Computed values

Crystal; Symmetry; Case; Method; Remark; ΔEf [eV]
alpha-Ga4GeO8; No. 12; neutral vacant Ga site (Va_Ga) (6-fold site), 26-atom simulation cell, with respect to the elemental phases; PBEsol+D3(BJ); doubtful: it includes the strain energy of another functional's geometry; 10.37
InGa3Al2N6; Cm; neutral Ga vacancy (site 1 of 3), 36-atom cell, from the pure elements; LDA; -; 8.03
Ga3PAsSb; No. 156; neutral Sb antisite on the As site (Sb_As), 24-atom simulation cell, with respect to the elemental phases; LDA; -; 0.54
Al5BP6; No. 8; neutral Al self-interstitial (Al_i), 36-atom simulation cell, with respect to the elemental phases; GGA-PBE; -; 1.70